## a-In-Ga-O (cation ratio In:Ga = 3:1), In atom (bonded to 6 O; 2.42 Å from the defect) at interstitial H (charge +1; as a hydroxyl; nearest metals In at 2.4 Å, In at 2.6 Å, Ga at 2.8 Å, In at 2.8 Å and In at 3.0 Å)
LAK on r2SCAN geometries results
remark: such values missed their lab check, which had only other elements; a learned potential made the glass; includes a lasting rearrangement of the glass
¹¹⁵In NMR quadrupolar coupling parameter C_Q: -165 MHz

## a-In-Zn-O (cation ratio In:Zn = 5:1), In atom (neighbours O at 2.07, 2.09, 2.14, 2.15 and 2.24 Å; nearest metal Zn at 2.92 Å; 2.34 Å from the defect) at an O vacancy (charge +2; the missing O was bonded to 2 In and 1 Zn; nearest metals Zn at 2.3 Å, In at 2.3 Å, In at 2.5 Å, Zn at 3.0 Å and Zn at 3.1 Å)
HSE06 on r2SCAN geometries results
remark: such values missed their lab check, which had only other elements; a learned potential made the glass
¹¹⁵In NMR quadrupolar coupling parameter C_Q: 231 MHz
EFG asymmetry parameter η: 0.86

## amorphous InGaZnO_x (In/Ga/Zn molar ratio 4/1/1), In atom (with a share of the trapped electrons; neighbours O at 2.09, 2.14, 2.15 and 2.20 Å; nearest metal In at 2.77 Å; 5.42 Å from the defect) at interstitial H (charge -1; as a hydroxyl; nearest metals Ga at 2.5 Å, Ga at 2.5 Å, In at 2.6 Å, In at 2.7 Å and In at 2.8 Å)
LAK on r2SCAN geometries results
remark: such values missed their lab check, which had only other elements; a learned potential made the glass; the structure isn't a minimum in HSE06; metals trap two of the electrons, and in HSE06 such forms are almost never as stable as charge +1
¹¹⁵In NMR quadrupolar coupling parameter C_Q: 315 MHz
EFG asymmetry parameter η: 0.44

## a-In-Zn-O (cation ratio In:Zn = 1:5), In atom (bonded to 4 O and 1 H; to 5 O without the defect; 2.03 Å from the defect) at an O vacancy holding one H (charge +1; as H on metal; the missing O was bonded to 2 In and 2 Zn; nearest metals Zn at 2.0 Å, Zn at 2.0 Å, In at 2.2 Å, In at 2.9 Å and Zn at 3.2 Å)
DFT (r2SCAN) results
remark: such values missed their lab check, which had only other elements; a learned potential made the glass
¹¹⁵In NMR quadrupolar coupling parameter C_Q: -313 MHz
EFG asymmetry parameter η: 0.76

## In<sub>2</sub>O<sub>3</sub> in the amorphous phase, In atom (bonded to 6 O; 2.71 Å from the defect) at interstitial H (charge -1; as a hydroxyl; nearest metals In at 2.6 Å, In at 2.7 Å, In at 2.7 Å, In at 2.7 Å and In at 2.9 Å)
LAK on r2SCAN geometries results
remark: such values missed their lab check, which had only other elements; a learned potential made the glass; it may ionize in a larger cell; metals trap two of the electrons, and in HSE06 such forms are almost never as stable as charge +1
¹¹⁵In NMR quadrupolar coupling parameter C_Q: 83 MHz

## amorphous InGaZnO_x (In/Ga/Zn molar ratio 2/1/2), In atom (bonded to 6 O; 3.81 Å from the defect) at interstitial H (charge -1; as a hydroxyl; nearest metals Zn at 2.6 Å, Zn at 2.7 Å, In at 2.7 Å, Ga at 3.0 Å and Zn at 3.2 Å)
LAK on r2SCAN geometries results
remark: such values missed their lab check, which had only other elements; a learned potential made the glass; it may ionize in a larger cell; metals trap two of the electrons, and in HSE06 such forms are almost never as stable as charge +1; includes a lasting rearrangement of the glass; the sign means little, as η is near 1
¹¹⁵In NMR quadrupolar coupling parameter C_Q: 223 MHz

## amorphous InGaZnO_x (In/Ga/Zn molar ratio 3/2/1), In atom (bonded to 5 O and 1 H; to 6 O without the defect; 2.10 Å from the defect) at interstitial H (charge -1; as H on metal; nearest metals Ga at 1.7 Å, In at 2.1 Å, In at 2.1 Å, In at 2.9 Å and Ga at 3.2 Å)
HSE06 on r2SCAN geometries results
remark: such values missed their lab check, which had only other elements; a learned potential made the glass; usually not the lowest form at this charge
¹¹⁵In NMR quadrupolar coupling parameter C_Q: 236 MHz

## amorphous In-Ga-Zn oxide (In:Ga:Zn = 2:1:3), In atom (bonded to 6 O; 2.72 Å from the defect) at an O vacancy (charge +2; the missing O was bonded to 2 In and 2 Zn; nearest metals Zn at 1.8 Å, In at 2.6 Å, Zn at 2.6 Å, In at 2.7 Å and In at 3.4 Å)
LAK on r2SCAN geometries results
remark: such values missed their lab check, which had only other elements; a learned potential made the glass; includes a lasting rearrangement of the glass
¹¹⁵In NMR quadrupolar coupling parameter C_Q: -159 MHz

## amorphous InGaZnO_x (In/Ga/Zn molar ratio 3/1/1), In atom (bonded to 6 O at 2.13 to 2.26 Å), defect-free, melt-quenched sample 6
DFT (r2SCAN) results
remark: such values missed their lab check, which had only other elements; a learned potential made the glass
¹¹⁵In NMR quadrupolar coupling parameter C_Q: 130 MHz
EFG asymmetry parameter η: 0.46

## amorphous InGaZnO_x (In/Ga/Zn molar ratio 1/4/1), In atom (bonded to 5 O; to 6 O without the defect; 2.52 Å from the defect) at an O vacancy holding one H (charge +1; as H on metal; the missing O was bonded to 1 In and 2 Ga; nearest metals Ga at 2.1 Å, In at 2.5 Å, Ga at 2.6 Å, Ga at 3.2 Å and Ga at 3.4 Å)
LAK on r2SCAN geometries results
remark: such values missed their lab check, which had only other elements; a learned potential made the glass
¹¹⁵In NMR quadrupolar coupling parameter C_Q: 278 MHz

## a-In-Ga-O (cation ratio In:Ga = 1:1), In atom (bonded to 5 O; 3.28 Å from the defect) at an O vacancy (charge 0; the missing O was bonded to 3 In and 1 Ga; nearest metals Ga at 1.6 Å, In at 2.1 Å, In at 2.3 Å, In at 2.6 Å and In at 3.2 Å)
DFT (r2SCAN) results
remark: such values missed their lab check, which had only other elements; a learned potential made the glass
¹¹⁵In NMR quadrupolar coupling parameter C_Q: 294 MHz
EFG asymmetry parameter η: 0.62

## amorphous In-Zn oxide (In:Zn = 2:1), In atom (bonded to 5 O; 3.36 Å from the defect) at interstitial H (charge +1; as a hydroxyl; nearest metals In at 2.6 Å, In at 2.6 Å, In at 2.9 Å, In at 3.4 Å and In at 3.5 Å)
HSE06 on r2SCAN geometries results
remark: such values missed their lab check, which had only other elements; a learned potential made the glass; the sign means little, as η is near 1
¹¹⁵In NMR quadrupolar coupling parameter C_Q: -149 MHz

## amorphous InGaZnO_x (In/Ga/Zn molar ratio 2/3/1), In atom (bonded to 6 O; 3.92 Å from the defect) at interstitial H (charge +1; as a hydroxyl; nearest metals Ga at 2.4 Å, Ga at 2.6 Å, In at 2.7 Å, Ga at 2.8 Å and Ga at 3.0 Å)
DFT (r2SCAN) results
remark: such values missed their lab check, which had only other elements; a learned potential made the glass
¹¹⁵In NMR quadrupolar coupling parameter C_Q: -190 MHz
EFG asymmetry parameter η: 0.66

## amorphous InGaZnO_x (In/Ga/Zn molar ratio 5/1/3), In atom (bonded to 6 O; 3.71 Å from the defect) at an O vacancy with one H 2.4 Å away (charge -1; as H on metal; the missing O was bonded to 2 In, 1 Ga and 1 Zn; the metals nearest to the vacant site are In at 1.5 Å, In at 1.8 Å, Zn at 2.6 Å, Ga at 2.9 Å and Zn at 3.7 Å)
HSE06 on r2SCAN geometries results
remark: such values missed their lab check, which had only other elements; a learned potential made the glass; it may ionize in a larger cell; metals trap two of the electrons, and in HSE06 such forms are almost never as stable as charge +1
¹¹⁵In NMR quadrupolar coupling parameter C_Q: 134 MHz

## a-In-Zn-O (cation ratio In:Zn = 1:1), In atom (bonded to 5 O at 2.08 to 2.23 Å), defect-free, melt-quenched sample 5
HSE06 on r2SCAN geometries results
remark: such values missed their lab check, which had only other elements; a learned potential made the glass; the sign means little, as η is near 1
¹¹⁵In NMR quadrupolar coupling parameter C_Q: 97 MHz

## a-In-Ga-O (cation ratio In:Ga = 2:1), In atom (with a share of the trapped electrons; neighbours O at 2.15, 2.15, 2.23, 2.25 and 2.33 Å; nearest metal In at 3.07 Å; 2.63 Å from the defect) at interstitial H (charge -1; as a hydroxyl; nearest metals In at 2.6 Å, In at 2.6 Å, Ga at 2.8 Å, Ga at 2.9 Å and In at 2.9 Å)
HSE06 on r2SCAN geometries results
remark: such values missed their lab check, which had only other elements; a learned potential made the glass; it may ionize in a larger cell; metals trap two of the electrons, and in HSE06 such forms are almost never as stable as charge +1; includes a lasting rearrangement of the glass
¹¹⁵In NMR quadrupolar coupling parameter C_Q: 146 MHz
EFG asymmetry parameter η: 0.43

## amorphous In-Ga-Zn oxide (In:Ga:Zn = 10:1:1), In atom (bonded to 5 O at 2.07 to 2.31 Å), defect-free, quenched sample 7
DFT (r2SCAN) results
remark: such values missed their lab check, which had only other elements; a learned potential made the glass
¹¹⁵In NMR quadrupolar coupling parameter C_Q: -169 MHz
EFG asymmetry parameter η: 0.55

## amorphous In-Ga oxide (In:Ga = 1:5), In atom (bonded to 6 O; 3.48 Å from the defect) at an O vacancy holding two H (charge +2; as one H on metal and a hydroxyl; the missing O was bonded to 3 Ga; nearest metals Ga at 1.9 Å, Ga at 2.2 Å, Ga at 2.3 Å, In at 3.5 Å and Ga at 3.7 Å)
DFT (r2SCAN) results
remark: such values missed their lab check, which had only other elements; a learned potential made the glass
¹¹⁵In NMR quadrupolar coupling parameter C_Q: 171 MHz
EFG asymmetry parameter η: 0.88